Compound; Space group; Method; Result
Y2AuSe; Cmcm, No. 63; r²SCAN; "elastic stiffness C44 43.9 GPa; elastic stiffness C55 68.5 GPa; elastic stiffness C66 25.5 GPa"
Fe2InSnO6; P1, No. 1; r2SCAN+U; "elastic stiffness C44 59.3 GPa; elastic stiffness C55 70.5 GPa; elastic stiffness C66 75.2 GPa; elastic stiffness C14 -8.2 GPa; elastic stiffness C15 2.2 GPa; elastic stiffness C16 1.7 GPa"
Ni3Pt4Ga2; C2/m, No. 12; r²SCAN; elastic stiffness C46 -10.9 GPa
Ni5Al6; Immm, No. 71; r²SCAN; "elastic stiffness C11 290 GPa; elastic stiffness C12 128 GPa; elastic stiffness C13 57.0 GPa; elastic stiffness C22 226 GPa; elastic stiffness C23 129 GPa; elastic stiffness C33 282 GPa"
VFe3Si2; P-3m1, No. 164; r²SCAN; "elastic stiffness C11 430 GPa; elastic stiffness C12 142 GPa; elastic stiffness C13 138 GPa; elastic stiffness C33 450 GPa; elastic stiffness C44 137 GPa; elastic stiffness C14 9.2 GPa"
AgZnInTe3; Cm, No. 8; r2SCAN+rVV10; "elastic stiffness C44 20.2 GPa; elastic stiffness C55 17.3 GPa; elastic stiffness C66 11.9 GPa; elastic stiffness C15 -2.0 GPa; elastic stiffness C25 -4.9 GPa; elastic stiffness C35 6.7 GPa"
LaNi9Si4; I4/mcm; r²SCAN; "elastic stiffness C11 277 GPa; elastic stiffness C12 178 GPa; elastic stiffness C13 126 GPa; elastic stiffness C33 323 GPa; elastic stiffness C44 63.9 GPa; elastic stiffness C66 82.3 GPa"
BiSbTe3; P21/m, No. 11; r2SCAN+rVV10; "elastic stiffness C44 17.6 GPa; elastic stiffness C55 11.4 GPa; elastic stiffness C66 11.2 GPa; elastic stiffness C15 0.4 GPa; elastic stiffness C25 0.9 GPa; elastic stiffness C35 4.8 GPa"
Nb4CoRu5; C2/m, No. 12; r²SCAN; "elastic stiffness C11 359 GPa; elastic stiffness C12 159 GPa; elastic stiffness C13 177 GPa; elastic stiffness C22 368 GPa; elastic stiffness C23 210 GPa; elastic stiffness C33 377 GPa"
HfF4·3H2O; P21/c, No. 14; r2SCAN+rVV10; elastic stiffness C46 -9.9 GPa
Y5TiN6; C2/m, No. 12; r²SCAN; elastic stiffness C46 0.5 GPa
LaIr5Si2; Immm, No. 71; r²SCAN; "elastic stiffness C11 309 GPa; elastic stiffness C12 172 GPa; elastic stiffness C13 162 GPa; elastic stiffness C22 423 GPa; elastic stiffness C23 173 GPa; elastic stiffness C33 337 GPa"
Ir2TiIn; I4/mmm, No. 139; r²SCAN; "elastic stiffness C11 324 GPa; elastic stiffness C12 174 GPa; elastic stiffness C13 180 GPa; elastic stiffness C33 346 GPa; elastic stiffness C44 113 GPa; elastic stiffness C66 151 GPa"
Ti6CoBi2; P-62m, No. 189; r²SCAN; "elastic stiffness C11 180 GPa; elastic stiffness C12 91.3 GPa; elastic stiffness C13 65.3 GPa; elastic stiffness C33 161 GPa; elastic stiffness C44 67.7 GPa"
tetragonal Ta; P-421m, No. 113; r²SCAN; "elastic stiffness C11 314 GPa; elastic stiffness C12 142 GPa; elastic stiffness C13 152 GPa; elastic stiffness C33 321 GPa; elastic stiffness C44 47.9 GPa; elastic stiffness C66 75.7 GPa"
Ti3Mn3SiAs2; P-62m, No. 189; r²SCAN; "elastic stiffness C11 221 GPa; elastic stiffness C12 65.7 GPa; elastic stiffness C13 86.4 GPa; elastic stiffness C33 196 GPa; elastic stiffness C44 96.1 GPa"
SnPO4; P21/c, No. 14; r²SCAN; "elastic stiffness C11 96.4 GPa; elastic stiffness C12 14.5 GPa; elastic stiffness C13 36.4 GPa; elastic stiffness C22 87.3 GPa; elastic stiffness C23 56.4 GPa; elastic stiffness C33 145 GPa"
SrNiGa4; Cmcm; r²SCAN; "elastic stiffness C11 139 GPa; elastic stiffness C12 33.0 GPa; elastic stiffness C13 57.6 GPa; elastic stiffness C22 109 GPa; elastic stiffness C23 33.0 GPa; elastic stiffness C33 115 GPa"
Nb2NiAs; P21/m, No. 11; r²SCAN; "elastic stiffness C44 134 GPa; elastic stiffness C55 86.7 GPa; elastic stiffness C66 97.6 GPa; elastic stiffness C15 -4.9 GPa; elastic stiffness C25 -1.9 GPa; elastic stiffness C35 25.3 GPa"
Ca2Au2Ga3; C2/m; r²SCAN; elastic stiffness C46 -2.3 GPa
Sr2YAg5S6; C2/m; r²SCAN; "elastic stiffness C44 8.6 GPa; elastic stiffness C55 26.1 GPa; elastic stiffness C66 25.8 GPa; elastic stiffness C15 7.8 GPa; elastic stiffness C25 -2.9 GPa; elastic stiffness C35 7.2 GPa"
C10H8N2O8; P21/c, No. 14; r2SCAN+rVV10; "elastic stiffness C11 39.7 GPa; elastic stiffness C12 30.8 GPa; elastic stiffness C13 15.7 GPa; elastic stiffness C22 59.9 GPa; elastic stiffness C23 12.0 GPa; elastic stiffness C33 30.8 GPa"
NdMn2Si2; I4/mmm, No. 139; r²SCAN; "elastic stiffness C11 186 GPa; elastic stiffness C12 40.4 GPa; elastic stiffness C13 52.0 GPa; elastic stiffness C33 163 GPa; elastic stiffness C44 76.5 GPa; elastic stiffness C66 65.3 GPa"
Y5ZrN6; C2/m, No. 12; r²SCAN; elastic stiffness C46 2.3 GPa